Calculated properties

Q: What does r2SCAN give for TiRhPdSe4 [#8]?
A: The interband ε2 (3 eV) is 10 and the interband ε2 (5 eV) is 6.1.

Task: estimate the r2SCAN result for FeMnN2 [#160].
Answer: interband ε2 (3 eV) 11 and interband ε2 (5 eV) 6.0